{"compound": "gaseous IrMeF2⁻", "system": "doublet, anion of: difluoro(methyl)iridium", "method": "ωB97X-D3(BJ)", "iridium–carbon distance [Å]": 1.999, "distance between the central Ir atom and a coordinating F atom [Å]": 1.959, "min ∠C-Ir-F [deg]": 92, "∠(C–Ir–F)_max [deg]": 93, "F–Ir–F angle [deg]": 175}
{"compound": "free-standing ZrO2 slab (parent phase: monoclinic P21/c, orientation: (-101), cation layers: 16)", "system": "bare surfaces", "method": "r2SCAN+rVV10", "remark": "not checked against measurements", "cation interlayer distance d_1,2, counted from the surface and averaged over the two sides of the slab [Å]": 1.738, "cation interlayer distance d_2,3, counted from the surface and averaged over the two sides of the slab [Å]": 1.865, "cation interlayer distance d_3,4, counted from the surface and averaged over the two sides of the slab [Å]": 2.017, "cation interlayer distance d_4,5, counted from the surface and averaged over the two sides of the slab [Å]": 1.949, "cation interlayer distance d_5,6, counted from the surface and averaged over the two sides of the slab [Å]": 1.975, "cation interlayer distance d_6,7, counted from the surface and averaged over the two sides of the slab [Å]": 1.985}
{"compound": "clean (110) surface of molybdenum", "system": "C atom (in C12H11Mo; bonded to H, 2 C and Mo, and to Mo of the surface; C-C 1.43 to 1.45 Å, C-Mo 2.22 Å, C-surface Mo 2.35 Å) of reacted Mo(C6H6)2 (split into C12H11Mo (on Mo) and H (on Mo)), at a coverage of 0.89/nm²", "method": "r2SCAN on r2SCAN+rVV10 geometries", "remark": "other products may be lower", "ground-state q_Bader(C) [e]": -0.38, "net Bader charge of the core-ionized carbon atom, core-hole charge included [e]": -1.29, "adsorbate's uptake of Bader electrons in response to core ionisation (overstates the charge transfer)": 0.86}
{"compound": "a-In-Zn-O (cation ratio In:Zn = 1:1)", "system": "In atom (bonded to 5 O at 2.07 to 2.18 Å), undefected host, quenched structure no. 1", "method": "LAK on r2SCAN geometries", "remark": "such values missed their lab check, which had only other elements; a learned potential made the glass", "¹¹⁵In NQCC (C_Q) [MHz]": 88}
{"compound": "interstitial O in amorphous In-Ga-Zn oxide (In:Ga:Zn = 1:2:1)", "system": "at a site where it rests at charge 0 as a peroxide ion, with O bonded to Zn at 2.04 Å, Zn at 2.04 Å, Zn at 2.05 Å, and O bonded to Ga at 2.01 Å, In at 2.20 Å", "method": "r²SCAN", "remark": "a learned potential made the glass; not checked against measurements, and a related check on crystals missed; a single hole may be bound too weakly; one site in one model; includes a lasting rearrangement of the glass", "(2-/1-) thermodynamic transition level below the conduction band edge [eV]": 1.19, "(2-/1-) thermodynamic transition level above the valence band edge [eV]": 0.38}
{"compound": "gaseous BiCl2⁻", "system": "triplet, anion of: bismuth dichloride", "method": "ωB97M-V//ωB97X-D3(BJ)", "singlet–triplet electronic energy gap (E_S − E_T) [eV]": 0.16}
{"compound": "gaseous YI2(OH)", "system": "name: hydroxodiiodoyttrium", "method": "binary-encounter-Bethe (BEB) theory on Hartree-Fock orbitals with an ωB97M-V threshold", "remark": "not checked against measurements; Hartree-Fock's electronic state may differ from DFT's", "electron-impact ionization rate constant (Maxwellian EEDF, T_e = 2 eV) [m³/s]": 8.8e-16, "electron-impact ionization rate constant (Maxwellian EEDF, T_e = 3 eV) [m³/s]": 6.3e-15, "electron-impact ionization rate constant (Maxwellian EEDF, T_e = 5 eV) [m³/s]": 3.5e-14, "electron-impact ionization rate constant (Maxwellian EEDF, T_e = 10 eV) [m³/s]": 1.5e-13}
{"compound": "amorphous InGaZnO4 of low density (5.24 g/cm³)", "system": "Ga atom (bonded to 4 O at 1.81 to 1.87 Å), defect-free, quenched sample 6", "method": "r2SCAN with semicore states", "remark": "such values missed their lab check; a learned potential made the glass", "quadrupole interaction constant C_Q of the ⁷¹Ga nucleus [MHz]": -13.6}
{"compound": "wurtzite-type GaN", "system": "(0001) film, ε_xx = ε_yy = +3%", "method": "HSE06 on r2SCAN+rVV10 geometries", "remark": "this method missed its lab check", "calculated electronic band gap [eV]": 2.9}
{"compound": "(0001)-oriented wurtzite AlN between shorted (110)-oriented vanadium electrodes", "system": "8 cation layers thick, bcc V strained to match the film, abrupt interfaces, single domain", "method": "LDA on r2SCAN+rVV10 geometries", "remark": "not checked against measurements", "out-of-plane internal field E_int in the film (positive if parallel to the polarization) [MV/cm]": 5.4}
{"compound": "splitting of a free, rearranged GeBrI3⁺ ion into neutral GeBrI2 and a singly charged iodine cation", "method": "ωB97M-V//ωB97X-D3(BJ)", "remark": "not checked against measurements", "dissociation energy at 0 K [eV]": 3.28}
{"compound": "gas-phase ion-pair formation e⁻ + InMe(NMe2) → In(NMe2)⁺ + CH3⁻ + e⁻", "method": "CCSD(T)//ωB97X-D3(BJ)", "remark": "not checked against measurements", "thermodynamic energy threshold E_thr at 0 K [eV]": 7.65}
{"compound": "gas-phase reaction ZrCl4(NCMe) → ZrCl4 + MeCN", "system": "NCMe: acetonitrile", "method": "a collision-limit estimate on ωB97M-V//PBE0-D3(BJ)", "remark": "not checked against measurements", "log10 of an upper bound on the high-pressure rate constant in s⁻¹ at 200 °C": 9.5, "log10 of an upper bound on the high-pressure rate constant in s⁻¹ at 300 °C": 10.9, "log10 of an upper bound on the high-pressure rate constant in s⁻¹ at 400 °C": 11.8}
{"compound": "CHCHC adsorbed on Si-terminated ZrSi2(021) (axes c < a < b)", "method": "optB88-vdW//rev-vdW-DF2", "remark": "the same calculation in rev-vdW-DF2 missed its lab check", "ΔE_f [CH4(g)/H2(g) reference] [eV]": 2.85}
{"compound": "Nb(CH3)3Cl2 adsorbed on Si-terminated NbSi2(10-12)", "method": "rev-vdW-DF2", "remark": "this method missed its lab check", "chemisorption or physisorption energy (negative if bound) [eV]": -1.72, "ΔE_form (ref. Nb(s), CH4(g), HCl(g), H2(g)) [eV]": -0.45}
{"compound": "Al(CH3CH(CH2)CH3)Cp adsorbed on Al/Ir-terminated IrAl(110)", "method": "rev-vdW-DF2", "shortest adsorbate-to-substrate Al–Ir bond distance [Å]": 2.54, "d_min(Al_ads-Al_surf) [Å]": 2.57, "shortest adsorbate-to-substrate C–Ir bond distance [Å]": 2.22, "shortest adsorbate-to-substrate C–Al bond distance [Å]": 2.26, "maximum Al–C bond distance in the adsorbate [Å]": 2.23, "longest C–C bond in the adsorbed species [Å]": 1.54}